Computed values

| compound | symmetry | case | method | remark | result |
|---|---|---|---|---|---|
| Sr$_2$YMoO$_6$ | C2/m | - | r2SCAN+U | - | mean Mo spin magnetic moment including the spin polarization it induces 1 Bohr magnetons |
| CsNpI$_6$ | R-3m | - | r2SCAN+U | - | Cs 5p orbital occupancy per atom 6.0; mean energy of the filled cesium 5p states measured from the Fermi level -7.60 eV; Np 6d orbital occupancy per atom 2.4; Np 5f orbital occupancy per atom 3.9; mean energy of the filled neptunium 5f states measured from the Fermi level -1.39 eV; I 5p orbital occupancy per atom 5.2 |
| GaMoO3 | C2/c | - | r2SCAN+U | - | O 2p orbital occupancy per atom 5.0; mean energy of the filled oxygen 2p states measured from the valence band edge -4.15 eV |
| CsHoBeS$_3$ | Cmcm | - | HSE06 hybrid DFT | 4f levels left out | calculated minimum direct band gap 3.59 eV |
| TaNi5Zn2 | I4/mmm | - | r2SCAN meta-GGA | - | free-carrier plasma frequency 3.13 eV; RMS Fermi velocity 3.79 ×10⁵ m/s; ρ$_{0λ}$ product 20.2 ×10⁻¹⁶ Ω m²; lowest Drude plasma frequency 2.73 eV; ħω_p (max) 3.31 eV; resistivity × MFP along the best axis 17.4 ×10⁻¹⁶ Ω m² |
| SrLaAg$_{10}$ | Pmmm | - | r2SCAN meta-GGA | - | small-sphere absorption in water over the 400–700 nm range 44 μm²/μm³; small-sphere absorption in water over the 700–1350 nm range 4.0 μm²/μm³ |
| CoNi$_6$Sn | P-6m2 | - | r2SCAN meta-GGA | - | Co 3d orbital occupancy per atom 7.6; mean energy of the filled cobalt 3d states measured from the Fermi level -2.98 eV; Ni 3d orbital occupancy per atom 8.9; mean energy of the filled nickel 3d states measured from the Fermi level -2.14 eV; Sn 5s orbital occupancy per atom 1.4; mean energy of the filled tin 5s states measured from the Fermi level -9.07 eV |
| ScTi$_2$Pt$_9$ | P4/mmm | - | r2SCAN meta-GGA | - | heat of formation -1.01 eV/atom |
| Mg$_8$Pt$_2$Ge | Immm | - | r2SCAN meta-GGA | - | main component V$_{zz}$ of the EFG tensor at Ge -5.61 ×10²¹ V/m²; germanium electric field gradient (EFG) asymmetry parameter 0.77; modulus of the germanium nuclear quadrupole coupling e²Qq/h 26.6 MHz; Ge NQR frequency ν$_{NQR}$ (highest line) 4.22 MHz |
| CdGa2Cl4 | Pbam | - | r2SCAN+rVV10 | - | a-axis hole effective mass 0.84 m_e; hole mass parallel to the c-axis 0.96 m_e; hole mass along the b-axis 6.2 m_e |
| Zr$_9$W$_4$Ni | P6$_3$/mmc | - | r2SCAN meta-GGA | - | real part ε$_1$ of the complex permittivity for 633 nm light -3.2; imaginary part of the dielectric constant at a wavelength of 633 nm 24 |
| YRuIr2B | P4/mmm | 99Ru Mössbauer spectrum | r2SCAN meta-GGA | - | Ru Mössbauer shift δ (w.r.t. Ru metal) -0.43 mm/s; Mössbauer quadrupole coupling of ruthenium -0.29 mm/s; main component V$_{zz}$ of the EFG tensor at Ru -3.71 ×10²¹ V/m²; ruthenium electric field gradient (EFG) asymmetry parameter 0.00 |